DFT results

A Ga atom (with a share of the trapped electrons; neighbours O at 1.89, 1.91 and 1.93 Å; nearest metal Ga at 2.37 Å; 3.17 Å from the defect) at interstitial H (charge -1; as a hydroxyl; nearest metals Ga at 2.4 Å, Ga at 2.7 Å, Ga at 2.8 Å, Ga at 2.9 Å and Ga at 3.1 Å) in glassy Ga2O3 was studied in DFT (r2SCAN) (remark: a learned potential made the glass; metals trap two of the electrons, and in HSE06 such forms are almost never as stable as charge +1), where its s-electron gain inside the atomic sphere vs. the same atom with no defect equals 0.15. the bond-breaking step that turns adsorbed HCN into adsorbed CH plus nitrogen adatom on Al/Co-terminated CoAl(110) was studied in RPBE//rev-vdW-DF2, where its forward activation barrier from the adsorbed reactant equals 1.61 eV and its E_TS − E(gas-phase reactant) equals 0.14 eV. A Cl atom (in C3H7Cl2Si; bonded to Si; one of 2 alike) of reacted Si(nPr)Cl3 (split into C3H7Cl2Si (on O) and Cl (on Hf)) on amorphous HfO2 with 6.7 OH per nm² (coverage 0.84 per nm²) was studied in r2SCAN+rVV10 (remark: one small patch, and a learned potential made the glass; other products may be lower), where its d(Cl–Si) equals 2.10 Å and its height above the topmost non-hydrogen atom of the adsorbate-free surface equals 1.9 Å. An interstitial iron atom (Fe_i) in 3C-SiC in No. 216 (charge state +2, free-carrier scattering neglected, defect concentration 1 × 10²⁰ cm⁻³) was studied in PBEsol (partly with r2SCAN force constants) + T-matrix and Boltzmann transport (remark: the same calculation in r2SCAN missed its lab check on dopants that give free carriers; the defect's scattering is probably a little low), where its mode-averaged phonon-defect scattering rate at 2 THz with only the interatomic force constants (IFCs) perturbed equals 0.039 ns⁻¹, its mode-averaged phonon-defect scattering rate at 3 THz with only the interatomic force constants (IFCs) perturbed equals 0.23 ns⁻¹, its mode-averaged phonon-defect scattering rate at 4 THz with only the interatomic force constants (IFCs) perturbed equals 0.84 ns⁻¹, its mode-averaged phonon-defect scattering rate at 6 THz with only the interatomic force constants (IFCs) perturbed equals 7.8 ns⁻¹, its mode-averaged phonon-defect scattering rate at 8 THz with only the interatomic force constants (IFCs) perturbed equals 85 ns⁻¹ and its mode-averaged phonon-defect scattering rate at 12 THz with only the interatomic force constants (IFCs) perturbed equals 110 ns⁻¹. Within DFT (LDA), tetragonal (P42/nmc) Hf0.5Zr0.5O2 with Ga on 6.25% of the cation sites and compensating vacancies on 1.56% of the O sites (clamped to the polar phase's (001) plane at -2% biaxial strain, in its own lowest orientation, one quasi-random Hf15Zr15Ga2O63 cell) (remark: not checked against measurements; the tetragonal cell is distorted, and is tetragonal only on average) is found to have a min(a_pc, b_pc, c_pc) of 4.886 Å, a pseudocubic lattice parameter b_pc, with a_pc ≤ b_pc ≤ c_pc of 5.082 Å and a longest pseudocubic lattice parameter of 5.121 Å. Within scalar-relativistic r2SCAN, an isolated Zn⁰–Ir⁰ atom pair (energetically lowest electronic state obtained) is found to have a highest occupied molecular orbital energy at a separation of 1.4 Å of -4.74 eV, a highest occupied molecular orbital energy at a separation of 1.5 Å of -4.38 eV, a highest occupied molecular orbital energy at a separation of 1.6 Å of -4.24 eV, a highest occupied molecular orbital energy at a separation of 1.8 Å of -4.29 eV, a highest occupied molecular orbital energy at a separation of 2 Å of -4.73 eV and a highest occupied molecular orbital energy at a separation of 2.2 Å of -4.92 eV. Within transition-state theory on ωB97M-V//r2SCAN+rVV10, the reaction O-H* + HfCp(OMe)3 → O-Hf(C5H5)(OMe)2* + MeOH (HfCp(OMe)3 = (cyclopentadienyl)trimethoxohafnium) at a full inhibitor layer of acetic acid (bound by AcOH + OH* → C2H3O2* + H2O; 3.4 per nm²) on amorphous SiO2 with 4.1 OH per nm² (1.45 nm² cell, gas at 10 Pa) (remark: not checked against measurements; one patch of a glass that a learned potential made; the slab has a lower form; with estimated vibrations) is found to have a log10(r_net / s⁻¹) per site at 150 °C, competing reactions neglected of -1.3, a log10(r_net / s⁻¹) per site at 250 °C, competing reactions neglected of -2.3 and a log10(r_net / s⁻¹) per site at 350 °C, competing reactions neglected of -2.9. Within DD-r2SCAN + one-dimensional multiphonon theory with HSE06 coupling, a vacancy of O in monoclinic ZrO2 in P21/c (on the O site with 3 Zr neighbours at a mean 2.09 Å, net spin 1 μB at charge +1 and 0 μB at charge 0, in a metastable form at charge 0) (remark: other routes probably dominate; such values missed their lab check badly, and real capture can be far faster) is found to have a direct non-radiative multiphonon capture cross-section for electrons at 300 K, defect initially in charge state +1 of 1e-15 cm².